Simulation summary

reaction IrCp(CO)2* → Ir(cyclo[CCHCHCHCH])(CO)2* + H* on Ir(100) by r2SCAN+rVV10//rev-vdW-DF2 (remark: this method puts whole depositions too far uphill; an adsorbate's ring lies on the surface, and has nearly left its metal) -> energy of reaction with all species adsorbed separately -0.71 eV